tetragonal NbScSr₂O₆ (P4/mmm) / PBEsol / lattice constant a 4.024 Å / lattice constant c 8.094 Å / density 5.184 g/cm³ / mean distance to the nearest neighbour 2.123 Å
Zr3Ti3In2C2 (P-4m2) / SevenNet-l3i5 (machine-learned potential) / volume 17.3 Å³ per atom